{"formula": "chalcopyrite AgGaTe₂", "case": "+3.6% [100]/[001] shear strain", "xc": "GGA-PBEsol", "remark": "without LO-TO splitting", "highest optical phonon frequency at Γ [cm^-1]": 202}
{"formula": "rhombohedral CoZnSn₂O₆", "sg": "R3", "xc": "HISS", "remark": "without LO-TO splitting", "highest optical phonon frequency at Γ [cm^-1]": 680}
{"formula": "rhombohedral NaLi₂BiBr₆", "sg": "R-3", "case": "(0001)-plane biaxial strain: +2.25%, cell clamped out of plane", "xc": "r²SCAN", "remark": "without LO-TO splitting", "highest optical phonon frequency at Γ [cm^-1]": 235}
{"formula": "cubic MgZrRu₄", "sg": "F-43m", "case": "using the MgZrCo₄ cell parameters", "xc": "r²SCAN", "remark": "without LO-TO splitting", "highest optical phonon frequency at Γ [cm^-1]": 445}